{"compound": "Mg4Zr5", "space_group": "No. 139", "method": "r2SCAN meta-GGA", "resistivity times mean free path along worst axis [×10⁻¹⁶ Ω m²]": 28.0}
{"compound": "Rh2InGe", "space_group": "No. 59", "method": "r2SCAN meta-GGA", "resistivity times mean free path along worst axis [×10⁻¹⁶ Ω m²]": 24.5}
{"compound": "RuBr3F", "space_group": "No. 13", "method": "r2SCAN+rVV10", "resistivity times mean free path along worst axis [×10⁻¹⁶ Ω m²]": 266}
{"compound": "Co6Ni3Ir", "space_group": "P21/m", "method": "r2SCAN meta-GGA", "resistivity times mean free path along worst axis [×10⁻¹⁶ Ω m²]": 17.0, "spin polarisation of current [%]": 69}
{"compound": "UFe2Si2", "space_group": "No. 139", "method": "r2SCAN meta-GGA", "resistivity times mean free path along worst axis [×10⁻¹⁶ Ω m²]": 21.0, "spin polarisation of current [%]": 73}
{"compound": "Y6Ag5Ga", "space_group": "No. 65", "method": "r2SCAN meta-GGA", "resistivity times mean free path along worst axis [×10⁻¹⁶ Ω m²]": 23.3}
{"compound": "MgRhIn4", "space_group": "I4/mcm", "method": "r2SCAN meta-GGA", "resistivity times mean free path along worst axis [×10⁻¹⁶ Ω m²]": 18.3}
{"compound": "Y3MnGa3Ge2", "space_group": "No. 189", "method": "r2SCAN meta-GGA", "resistivity times mean free path along worst axis [×10⁻¹⁶ Ω m²]": 38.1}
{"compound": "FeCuZn", "space_group": "No. 107", "method": "r2SCAN meta-GGA", "resistivity times mean free path along worst axis [×10⁻¹⁶ Ω m²]": 9.66, "spin polarisation of current [%]": 57}
{"compound": "Y2Rh4Pt2B", "space_group": "No. 139", "method": "r2SCAN meta-GGA", "resistivity times mean free path along worst axis [×10⁻¹⁶ Ω m²]": 10.2}
{"compound": "MnPd6Zn5", "space_group": "No. 65", "method": "r2SCAN meta-GGA", "resistivity times mean free path along worst axis [×10⁻¹⁶ Ω m²]": 32.5}
{"compound": "V6W5Ge", "space_group": "No. 71", "method": "r2SCAN meta-GGA", "resistivity times mean free path along worst axis [×10⁻¹⁶ Ω m²]": 14.9}